Computed values

r2SCAN run on H12CuSiN2O6 (space group P-1) finished: mean electron mass = 3.62 m_e
r2SCANh run on TiSiO4 (titanium orthosilicate) (space group Cmmm) finished: theoretical band gap = 2.33 eV
HSE06@PBE run on MoSeTe (space group P63mc), +1.5% biaxial strain in the (0001) plane finished: theoretical band gap = 0.99 eV
PBE+D3(BJ) run on HfReS2Se2 (space group P-6m2), +1.2% biaxial strain in the (0001) plane finished: volume = 21.0 Å³/atom
LDA run on In3Ga2AlN6 (indium gallium aluminum nitride) (space group Cm), -1% uniaxial strain along [001] finished: hole mass (harmonic mean over directions) = 0.276 m_e
SevenNet-l3i5 (machine-learned potential) run on HfGeZr2O8 (space group P-42m) finished: volume = 11.1 Å³/atom
LDA run on LaNdO3 (lanthanum neodymium oxide) (space group P3m1), +1.6% biaxial strain in the (0001) plane finished: strain normal to the (0001) plane = -2.066 %
PBE+U run on BaGd2S4 (space group Pnma) finished: energy of formation = -2.41 eV/atom
PBE run on Hf3NbO8 (hafnium niobium oxide) (space group Pm-3m), at 4.5 GPa (remark: doubtful: the average over energy may be far from the value at the Fermi level itself, and can even change the other way) finished: density of states within about 0.4 eV of the Fermi level = 0.331 states/eV per atom
PBE run on Sn3PO4F3 (space group R3), +1.6% uniaxial strain along [1-100], other dimensions held finished: energy relative to the unstrained cell = -0.070 meV/atom, uniaxial stress, positive in tension = 0.342 GPa
PBE run on Ga2AlBAs4 (space group Pm), at 1.5 GPa finished: lattice constant a = 5.534 Å, lattice constant b = 3.852 Å, lattice constant c = 7.763 Å, density = 4.786 g/cm³, mean distance to the nearest neighbour = 2.285 Å, shortest distance from B to its first shell of neighbours = 2.102 Å
PBE run on ZrSi5N8 (space group Pm), +3% biaxial strain in the (010) plane, other dimensions held finished: theoretical band gap = 2.16 eV